According to LDA, Al3Cu (No. 221) has a longitudinal acoustic velocity (polycrystalline average) of 6.133 km s⁻¹, a polycrystalline transverse sound velocity of 3.055 km s⁻¹ and a Debye temperature (elastic) of 421.0 K.
At the PBE level, N5Ti2VZr2 (No. 166) (-1.6% equibiaxial strain in (0001)) shows an electronic DOS in a window of about ±0.2 eV centered on the Fermi energy of 0.454 states/eV per atom, a total energy per atom referenced to zero strain of 7.450 meV/atom and an avg. in-plane stress (+ = tension) of -7.796 GPa.